{"formula": "DyMnOs", "sg": "Cmcm", "case": "(021) facet", "xc": "r2SCAN meta-GGA", "surface energy σ [J m-2]": 1.83}
{"formula": "BaAl4", "sg": "I4/mmm", "case": "(112) facet", "xc": "r2SCAN meta-GGA", "surface energy σ [J m-2]": 0.79}
{"formula": "LiIr3", "sg": "Imm2", "case": "(010) surface", "xc": "r2SCAN meta-GGA", "surface energy σ [J m-2]": 2.32}
{"formula": "CaYIr4", "sg": "F-43m", "case": "(311) facet", "xc": "r2SCAN meta-GGA", "surface energy σ [J m-2]": 1.95}
{"formula": "La5Si3", "sg": "P63/mcm", "case": "(11-22) surface", "xc": "r2SCAN meta-GGA", "surface energy σ [J m-2]": 0.86}
{"formula": "TiGaSi", "sg": "Cmcm", "case": "(151) facet", "xc": "r2SCAN meta-GGA", "surface energy σ [J m-2]": 1.42}
{"formula": "Hf14ZrReO32", "sg": "P1", "case": "(101) facet", "xc": "r2SCAN meta-GGA", "surface energy σ [J m-2]": 1.53}
{"formula": "Nb3S4", "sg": "P63/m", "case": "(21-30) surface", "xc": "r2SCAN+rVV10", "surface energy σ [J m-2]": 1.12}
{"formula": "orthorhombic ZnSnN2", "sg": "Pna21", "case": "(121) facet", "xc": "r2SCAN meta-GGA", "remark": "may be polar", "surface energy σ [J m-2]": 1.72}
{"formula": "Cu4CdZnSn2S8", "sg": "P-42m", "case": "(110) facet", "xc": "r2SCAN meta-GGA", "surface energy σ [J m-2]": 0.51}
{"formula": "HfTi3N", "sg": "Pmn21", "case": "(011) surface", "xc": "r2SCAN meta-GGA", "surface energy σ [J m-2]": 2.37}
{"formula": "4H-SiC", "case": "(11-20) facet", "xc": "r2SCAN+rVV10", "surface energy σ [J m-2]": 3.27, "lab value": "SiC (hexagonal, P63mc): mean surface energy = 3 J/m²"}